With PBEsol, we obtain for cubic NbLiCu4 [No. 216] a formation energy of 0.13 eV per atom.
With LDA, we obtain for hexagonal Mg3CuAl3Si2 [No. 189] a formation energy of -0.15 eV per atom.
With PET-OMAD-S (machine-learned potential), we obtain for orthorhombic InAl2P2As [No. 44] a formation energy of -0.41 eV per atom.
With r2SCAN+rVV10, we obtain for Ta3NbAs4S4 [Pm] a formation energy of -0.68 eV per atom.
With HSE06, we obtain for monoclinic BaSrSn2S4 [No. 10] (remark: doubtful: it includes the strain energy of another functional's geometry) a formation energy of -1.26 eV per atom.
Calculations on ZnGeSe2 [P3m1] with LDA yield a formation energy of -0.40 eV per atom.
With r2SCAN, we obtain for trigonal Na2InScS4 [No. 164] a formation energy of -1.56 eV per atom.
Calculations on hexagonal Zr3N [No. 182] with r2SCAN yield a formation energy of -1.05 eV per atom.
Calculations on monoclinic As2OSe2 [No. 12] with rSCAN (remark: doubtful: it includes the strain energy of another functional's geometry) yield a formation energy of -0.40 eV per atom.
With PBEsol, we obtain for monoclinic Ca3YSc2Pt6 [No. 5] a formation energy of -0.95 eV per atom.
Calculations on orthorhombic ordered Zr1.5Ti0.5N [No. 38] with PBEsol yield a formation energy of -1.37 eV per atom.
Calculations on tetragonal Co4Ni4AsP3 [No. 107] with MACE-MPA-0 (machine-learned potential) yield a formation energy of -0.45 eV per atom.
With PBEsol, we obtain for tetragonal Hf4PtPd [No. 123] a formation energy of -0.64 eV per atom.
Calculations on monoclinic SnFe2I6 [No. 12] with BEEF-vdW (remark: doubtful: it includes the strain energy of another functional's geometry) yield a formation energy of -0.42 eV per atom.
With r2SCAN+D3(BJ), we obtain for monoclinic CaY2F8 [No. 12] a formation energy of -4.36 eV per atom.
With OFR2, we obtain for tetragonal FeSi2 [No. 140] (remark: not the ground state) a formation energy of -0.21 eV per atom. When FeSi2 (β-lebeauite, Cmce) is measured, the formation enthalpy is -19.4 kcal/mol, or -0.28 eV/atom (298 K).
With r2SCAN, we obtain for orthorhombic ordered Mg0.75Hg0.25Se [No. 65] a formation energy of -1.07 eV per atom.
With RPA@PBEsol, we obtain for orthorhombic VFeIrPt [No. 47] (remark: doubtful: it includes the strain energy of another functional's geometry) a formation energy of -0.42 eV per atom.
Calculations on monoclinic ordered Ge0.5Sn0.5S [No. 12] with HSE06 yield a formation energy of -0.23 eV per atom.
With PBEsol, we obtain for RbTl3In4Se4 [Cm] a formation energy of -0.43 eV per atom.
With PBEsol, we obtain for orthorhombic SrPb4S5 [No. 71] a formation energy of -0.89 eV per atom.
With TM, we obtain for orthorhombic ordered Ba2Sb0.25P0.75 [No. 38] (remark: doubtful: it includes the strain energy of another functional's geometry) a formation energy of -0.83 eV per atom.
With rVV10, we obtain for monoclinic PdGeS3 [No. 12] a formation energy of -0.45 eV per atom.
Calculations on orthorhombic ordered Si0.5Ge0.5 [No. 44] with PET-OMAD-S (machine-learned potential) yield a formation energy of 0.01 eV per atom.